Simulation summary

r²SCAN predicts that the (01-12) surface of Ba3Sc4O9 (R-3m) (ending in half a plane of BaO over O) has a surface LUMO depth below the bulk conduction band minimum of 0.31 eV and a direction-averaged surface stress (tensile positive) of 1.2 N/m.

r2SCAN+U gives CoCuF4(110) surface (Cmmm) (outermost layer F, subsurface Co and, on the other side, outermost layer F, subsurface Cu) a surface LUMO depth below the bulk conduction band minimum of 0.32 eV and a mean direction-averaged surface stress (tensile positive) of 1.9 N/m.

r²SCAN gives FNbO3Zn(100) surface (C2/m) (outermost layer O, subsurface Zn) a surface LUMO depth below the bulk conduction band minimum of 0.13 eV and a direction-averaged surface stress (tensile positive) of 1.4 N/m.

r2SCAN+rVV10 gives the (100) surface of PdSeO3 (P21/m) (ending in Se over 3 O) a surface LUMO depth below the bulk conduction band minimum of 0.43 eV and a direction-averaged surface stress (tensile positive) of 0.4 N/m.

r²SCAN gives the (100) surface of CaAg2ZrF8 (I-4) (ending in F over F and 2 F) a surface LUMO depth below the bulk conduction band minimum of 0.21 eV and a direction-averaged surface stress (tensile positive) of 0.0 N/m.

r²SCAN gives Be5Se2Te3(1110) surface (I-4m2) (outermost layer Be5Se2Te3, subsurface Be5Se2Te3) a surface LUMO depth below the bulk conduction band minimum of 0.27 eV and a direction-averaged surface stress (tensile positive) of 0.5 N/m.

r2SCAN+U gives the (001) surface of CoTa2O6 (P42/mnm) (ending in half a plane of CoO2 over TaO2) a surface LUMO depth below the bulk conduction band minimum of 0.16 eV and a direction-averaged surface stress (tensile positive) of -2.1 N/m.

r2SCAN+rVV10 gives CaB3O3(OH)5·H2O(001) surface (P-1) (outermost layer H, subsurface H and O3H2) a surface LUMO depth below the bulk conduction band minimum of 0.15 eV and a direction-averaged surface stress (tensile positive) of 0.5 N/m.

r2SCAN+rVV10 predicts that the (01-12) surface of Ba3AgUS6 (R-3c) (ending in half a plane of BaAg over S) has a surface LUMO depth below the bulk conduction band minimum of 0.11 eV and a direction-averaged surface stress (tensile positive) of -0.1 N/m.

r2SCAN+U predicts that the (001) surface of Na4Fe2O5 (P21/c) (ending in 2 Na over 2 O) has a surface LUMO depth below the bulk conduction band minimum of 0.13 eV and a direction-averaged surface stress (tensile positive) of 0.7 N/m.

r2SCAN+rVV10 predicts that the (114) surface of AgAl3As2Te2 (P-4m2) (ending in AlAsTe over AgAl) has a surface LUMO depth below the bulk conduction band minimum of 0.32 eV and a direction-averaged surface stress (tensile positive) of 0.7 N/m.

r²SCAN gives BC4CuN4(110) surface (P-43m) (outermost layer N, subsurface C) a surface LUMO depth below the bulk conduction band minimum of 0.37 eV and a direction-averaged surface stress (tensile positive) of -0.1 N/m.

r²SCAN predicts that Ba2CuO6Te(111) surface (P-1) (outermost layer Ba, subsurface O) has a surface LUMO depth below the bulk conduction band minimum of 0.33 eV and a direction-averaged surface stress (tensile positive) of 0.2 N/m.

r²SCAN predicts that the (103) surface of Sr2Ca2P2O (I4/mmm) (ending in half a plane of Sr2Ca over P) has a surface LUMO depth below the bulk conduction band minimum of 0.64 eV and a direction-averaged surface stress (tensile positive) of 0.2 N/m.

r2SCAN+rVV10 predicts that Ba4ORbSb3(100) surface (I4/mcm) (outermost layer 2 Ba, subsurface Sb) has a surface LUMO depth below the bulk conduction band minimum of 0.23 eV and a direction-averaged surface stress (tensile positive) of 0.3 N/m.

r²SCAN gives AsBeGeP(010) surface (Cc) (outermost layer BeP, subsurface GeAs) a surface LUMO depth below the bulk conduction band minimum of 0.46 eV and a direction-averaged surface stress (tensile positive) of 0.6 N/m.

r2SCAN+U predicts that Co2F2O3Se(010) surface (Pnma) (outermost layer F, subsurface Co) has a surface LUMO depth below the bulk conduction band minimum of 0.19 eV and a direction-averaged surface stress (tensile positive) of 1.4 N/m.

r2SCAN+rVV10 predicts that the (10-1) surface of C16H12CdCl2N4O2 (C2/c) (ending in H over H (out of CH), half a plane of C, C (out of CH), H (out of CH), half a plane of C, C (out of CH), H and C) has a surface LUMO depth below the bulk conduction band minimum of 0.11 eV and a direction-averaged surface stress (tensile positive) of 0.0 N/m.

r2SCAN+U predicts that Ca3Mn2O6(101) surface (I4/mmm) (outermost layer MnO, subsurface O) has a surface LUMO depth below the bulk conduction band minimum of 0.36 eV and a direction-averaged surface stress (tensile positive) of 1.5 N/m.

r2SCAN+rVV10 predicts that AlK6Na3Sb4(10-12) surface (P63/mmc) (outermost layer a half layer of K, subsurface Sb) has a surface LUMO depth below the bulk conduction band minimum of 0.22 eV and a direction-averaged surface stress (tensile positive) of 0.1 N/m.

r²SCAN predicts that the (001) surface of Ga2GeS (I-42d) (ending in half a plane of Ga over GeS) has a surface LUMO depth below the bulk conduction band minimum of 0.15 eV and a direction-averaged surface stress (tensile positive) of 0.2 N/m.

r²SCAN gives CaO4Sn2(110) surface (Imma) (outermost layer a half layer of Sn, subsurface O) a surface LUMO depth below the bulk conduction band minimum of 0.35 eV and a direction-averaged surface stress (tensile positive) of 0.8 N/m.

r2SCAN+U predicts that the (001) surface of CoAl4B2O10 (P21/c) (ending in O over O and Al) has a surface LUMO depth below the bulk conduction band minimum of 0.12 eV and a direction-averaged surface stress (tensile positive) of -0.6 N/m.

r²SCAN predicts that the (001) surface of X2-Lu2SiO5 (C2/c) (ending in Lu over O and O) has a surface LUMO depth below the bulk conduction band minimum of 0.49 eV and a direction-averaged surface stress (tensile positive) of -0.2 N/m.